Simulation summary

At the GGA-PBEsol level, the point defect As_{Ge} (site 1 of 3) in BaGe5 (Imma) (x_As = 3.33%) shows an a-axis lattice constant of 4.885 angstrom, a b-axis length of 8.259 angstrom, a c of 13.56 angstrom, a ⟨d⟩ from the doped site to its 4 NNs of 2.659 angstrom and a ΔV_atom/V_atom of 0.315 %. According to GGA-PBEsol, the point defect Mn_{Zn} (site 1 of 3) in ordered Mg0.25Zn0.75O (Cm) (1-in-12 doping, with -2.4% equibiaxial strain parallel to (11-20)) has an a-axis lattice constant of 5.488 angstrom, a b-axis length of 3.354 angstrom, a c of 10.10 angstrom, a ⟨d⟩ from the doped site to its 4 NNs of 2.001 angstrom and a ΔV_atom/V_atom of 0.494 %.